* reaction Ru(CH2CHCH2)2(cod)* → Ru(CH2CHCH2)(cod)* + CH2CHCH2* on Ru(0001) precovered with 7.5 NH per nm², 1.59 nm² cell, cod: 1,5-cyclooctadiene: harmonic transition-state theory on RPBE//rev-vdW-DF2 (remark: the layer has a lower arrangement that the search missed; may be too fast, as any rise to the separated fragments isn't counted; the reactant is unbound in this method, so this means little) log10 k_fwd (s⁻¹) at 200 °C -3.9, log10 k_fwd (s⁻¹) at 300 °C -0.9, log10 k_fwd (s⁻¹) at 400 °C 1.3
* the reaction Ir(EtCp)(chd)* → Ir(cyclo[CH2CHCHCHCHCH])(EtCp)* + H* on Ir(111) precovered with 1.2 (EtCp) per nm², 1.61 nm² cell, chd: 1,3-cyclohexadiene: harmonic transition-state theory on RPBE//rev-vdW-DF2 (remark: may be too fast, as any rise to the separated fragments isn't counted; the reactant is unbound in this method, so this means little) log10 k_fwd (s⁻¹) at 200 °C 11.6, log10 k_fwd (s⁻¹) at 300 °C 12.0, log10 k_fwd (s⁻¹) at 400 °C 12.2
* reaction Rh(Me-amd)(CO)2* → Rh(CO)2* + Me-amd* on Rh(111) precovered with 10.2 O per nm², 1.57 nm² cell, Me-amd: N,N'-dimethylacetamidinate: harmonic transition-state theory on RPBE//rev-vdW-DF2 (remark: DFT didn't follow the whole path; may be too fast, as any rise to the separated fragments isn't counted; the reactant is unbound in this method, so this means little) log10 k_fwd (s⁻¹) at 200 °C 2.0, log10 k_fwd (s⁻¹) at 300 °C 3.9, log10 k_fwd (s⁻¹) at 400 °C 5.2
* elementary step MoO2I2* → MoO2I* + I* on CH3-covered Mo(321) with 7.2 preadsorbed CH3 per nm², surface cell area 1.11 nm²: harmonic transition-state theory on optB88-vdW//rev-vdW-DF2 (remark: the same calculation in rev-vdW-DF2 missed its lab check on clean surfaces' barriers; the layer rearranges into a higher form than its reference, and a lower one may exist; the search may have missed a lower arrangement of the layer; no saddle, and the path may rise further; may be too fast, as any rise to the separated fragments isn't counted) log10 k_fwd (s⁻¹) at 200 °C 3.8, log10 k_fwd (s⁻¹) at 300 °C 5.3, log10 k_fwd (s⁻¹) at 400 °C 6.3, log10 of the reactive sticking coefficient at 300 °C, neglecting site blocking by the layer 0.0